Calculated properties

r2SCAN+U gives CuPtTeO$_{6}$ (#15) a V/N of 11.3 Å³/atom.
DFT (r2SCAN) predicts that Ag$_{6}$InO$_{8}$Cl (#225) has a partial DOS of Ag 4d states at E$_{F}$ per eV and Ag atom of 0.55, a partial DOS of In 5s states at E$_{F}$ per eV and In atom of 0.00, a partial DOS of In 5p states at E$_{F}$ per eV and In atom of 0.069, a partial DOS of Cl 3p states at E$_{F}$ per eV and Cl atom of 0.12 and a partial DOS of O 2p states at E$_{F}$ per eV and O atom of 0.51.